DFT results

Compound, System, Functional, Remark, Bader charge of the reacting Ti atom at the transition state [e], Bader charge of the reacting Mo atom at the transition state [e], Bader charge of the reacting N atom at the transition state [e]
bare TiN(100) surface, "reaction Mo(NtBu)2(NMe2)2 → Mo(NtBu)2(NMe2)* + NMe2* (Mo(NtBu)2(NMe2)2 = bis(tert-butylimido)bis(dimethylamido)molybdenum) at a full inhibitor layer of bis(dimethylamino)dimethylsilane (bound by SiMe2(NMe2)2 → SiC4H12N* + C2H6N*; 1.1 per nm²), less one molecule per cell,, 1.78 nm² supercell", r2SCAN+rVV10, an unconfirmed saddle, 1.92, 1.68, -1.12